## low-cristobalite SiO₂(101) (single-silanol coverage: 4.9 nm⁻²), band of the rock of SiH3 bonded to O (2 modes per cell) at the reacting site before the step O-SiH3* + H2O → O-SiH2(OH)* + H2 (earlier: SiH3(NiPr2) binds at O-H and loses NiPr2 as HNiPr2), 1.6 nm² cell
rev-vdW-DF2 results
remark: such values missed their lab check in r2SCAN+rVV10
intensity-weighted mean harmonic frequency: 715 cm⁻¹

## Si(001)-2×1 surface without adsorbates, band of the symmetric Ge-Si stretch of SiH2 bonded to two Ge (one mode per cell) at the reacting site after the step SiH2(g) → SiH2* (at the two atoms of one dimer (bare Ge and bare Ge)), 2.4 nm² cell
r²SCAN+rVV10 results
remark: the product may have lower forms
harmonic vibrational frequency: 394 cm⁻¹
harmonic frequency with H replaced by D: 382 cm⁻¹

## β-phase Si₃N₄ (0001) surface with areal densities of 6.0 NH₂/nm² and 6.0 NH/nm², band of the C-H stretch of CH2 bonded to C and N (the lower in wavenumber of 2 such; 4 modes per cell) at the reacting site after the step N-H* + Hf(NEtMe)4 → N-Hf(NEtMe)3* + HNEtMe, 1.5 nm² cell
rev-vdW-DF2 results
remark: such values missed their lab check in r2SCAN+rVV10; the product may have lower forms
intensity-weighted mean harmonic frequency: 2800 cm⁻¹

## hydroxylated m-HfO₂(1̄11) with 2.3 terminal and 2.3 bridging OH groups per nm², band of the rock of CH3 bonded to N (the highest in wavenumber of 3 such; one mode per cell) at the reacting site after the step O-H* + SiMe2(NMe2)2 → O-SiMe2(NMe2)* + HNMe2, 1.3 nm² cell
rev-vdW-DF2 results
remark: such values missed their lab check in r2SCAN+rVV10; the product may have lower forms
harmonic vibrational frequency: 1203 cm⁻¹

## sapphire (Al₂O₃), H interstitial defect, charge +1, C1 symmetry, local vibrational mode: the highest of 3, mainly a stretch of O-H
PBEsol at r²SCAN's lattice results
remark: rough, as the stretch pulls hard on its neighbours
harmonic frequency: 2821 cm⁻¹